Computed values

- ScNi2In (Fm-3m): r²SCAN mass density 7.65 g/cc, formation energy ΔE_cp relative to the most competing phases 10 meV per atom, cohesive energy of the solid 4.37 eV/atom, electronic DOS g(E_F) 0.59 per eV per atom
- In2BiP (I-42d): r²SCAN+rVV10 mass density 6.29 g/cc, cohesive energy of the solid 3.01 eV/atom, electronic DOS g(E_F) 0.00 per eV per atom
- Sc5HfN4 (C2/m, #12): r²SCAN mass density 5.46 g/cc, formation energy ΔE_cp relative to the most competing phases 49 meV per atom, cohesive energy of the solid 6.28 eV/atom, electronic DOS g(E_F) 0.33 per eV per atom
- BaCaMgBi2 (Cmc21, #36): r²SCAN+rVV10 mass density 5.95 g/cc, formation energy ΔE_cp relative to the most competing phases -49 meV per atom, cohesive energy of the solid 3.28 eV/atom